First-principles data

With r2SCAN (VASP), we obtain for substitutional N on the Si site at the (4,1) stacking fault on the (0001) plane in silicon carbide (SiC) [P6₃mc] (4H stacking, Zhdanov indices ordered towards the Si face, total charge +1 e) (remark: not checked against measurements; uncertain by about 0.005 eV from the potential step across the fault) an energy change on moving the guest from a bulk cubic site on its lower-energy side of the polar fault to the site nearest the fault plane (negative if bound) of 0.121 eV and an energy change on moving the guest from a bulk cubic site on its lower-energy side of the polar fault to the lowest-energy site near the fault (negative if bound) of -0.018 eV.

With TASK, we obtain for Al₀.₂₅Ga₀.₇₅As grown pseudomorphically on GaAs(001) (interface #2) (remark: the alloy is an ordered stand-in; not checked against measurements) a conduction band offset (CBM of Al0.25Ga0.75As less that of GaAs) of 0.20 eV.